compound  symmetry  system  method  result
Pd2Ni3  Immm  -  MEAM (force field)  Voigt–Reuss–Hill shear modulus 62.23 GPa; modulus of elasticity (Hill average) 167.9 GPa
alpha-AgGaO2  R-3m  (11-20) surface, 6.0 Å film  r²SCAN  E_vac − E_CBM 4.3 eV
trigonal N₃NbTi₂  P-3m1  (10-10)-oriented surface, 7.8 Å film  GGA-PBEsol  calculated bandgap energy 0.0 eV
monoclinic P₂TaV  C2  -  LDA  calculated energy gap between occupied and unoccupied states 0.000 eV